compound & space group & method & remark & formation energy from the elements [eV/atom] \\
\hline
Al3InS6 & Cm & r²SCAN & - & -1.1 \\
Ti$_{2}$SnS$_{6}$ & P$\bar{3}$m1, No. 164 & GGA-PBEsol & doubtful: it includes the strain energy of another functional's geometry & -1.0 \\
Sr$_{2}$CaMgO$_{4}$ & I$\bar{4}$m2, No. 119 & PBEsol+D3(BJ) & - & -3.0 \\
Heusler HfPd$_{2}$In & - & HSE & - & -0.9 \\
AgCs$_{2}$AlF$_{6}$ & Fm$\bar{3}$m, No. 225 & PET-MAD-S 1.6 (machine-learned potential) & - & -3.1 \\
NbNi$_{2}$Cu & I4/mmm, No. 139 & LAK & - & -0.1 \\
ordered SnSe$_{1.75}$S$_{0.25}$ & R3m, No. 160 & SCAN & doubtful: it includes the strain energy of another functional's geometry & -0.3 \\
BiGaO$_{3}$ & Cm, No. 8 & r²SCAN & - & -1.7 \\
RuSn$_{2}$ & I4/mcm, No. 140 & GGA-PBEsol & - & -0.2 \\
Ga$_{4}$PN$_{2}$Sb & P$\bar{4}$m2, No. 115 & PBEsol+D3(BJ) & - & -0.1 \\
ordered In$_{0.5}$Ga$_{2.5}$N$_{2}$As & P1, No. 1 & r²SCAN & - & -0.3 \\
Zr$_{2}$TiCo$_{6}$Sn$_{3}$ & Immm, No. 71 & r2SCAN+rVV10 & - & -0.4 \\
InGa$_{6}$P$_{7}$ & Imm2, No. 44 & r²SCAN & - & -0.5 \\
In$_{2}$C$_{3}$ & C2/m, No. 12 & RPA@r2SCAN & - & 0.8 \\
Ti2CGe & R3m & MS-B86bl & doubtful: it includes the strain energy of another functional's geometry & -0.8 \\
LaNiZn$_{4}$ & P$\bar{6}$m2, No. 187 & AM05 & doubtful: it includes the strain energy of another functional's geometry & -0.3 \\
TaNbAsSb & Pmm2 & vdW-DF3-opt1 & - & -0.3 \\
Zn$_{4}$IrCu & I4/mmm, No. 139 & BEEF-vdW & - & -0.2 \\
Zr2Ge & I4/mcm & r2SCAN+SOC & - & -0.8 \\
MoSnS$_{2}$Se$_{2}$ & Pm, No. 6 & rVV10 & - & -0.4 \\
ordered Ti$_{2}$CGe$_{0.5}$Sn$_{0.5}$ & P$\bar{6}$m2, No. 187 & HSE & doubtful: it includes the strain energy of another functional's geometry & -0.9 \\
RbLiZnS$_{2}$ & C2/c, No. 15 & optB88-vdW & - & -1.3 \\
Cd4ZnSeTe4 & I-4m2 & r²SCAN & - & -0.6 \\
GaNbO$_{4}$ & C2/m, No. 12 & optPBE-vdW & - & -2.5 \\